| Crystal | Symmetry | System | Theory | μ_n from full matrix elements, maximum over axes [cm²/Vs] | Weighted electron mobility μ(m*_DOS/m_e)^(3/2) [cm²/Vs] | Electron transport relaxation time τ_e [fs] | Absolute value of the Seebeck coefficient S at n = 10¹⁸ cm⁻³ (n-type, same model) [μV/K] | Acoustic phonon contribution to electron resistivity (to the nearest 5%) [%] | Electron density-of-states effective mass (HSE06) [mₑ] |
|---|---|---|---|---|---|---|---|---|---|
| WMoSe4 | Pm | carriers: electrons | PBEsol, with HSE06's band energies | 980 | 770 | 220 | 430 | 35 | 0.96 |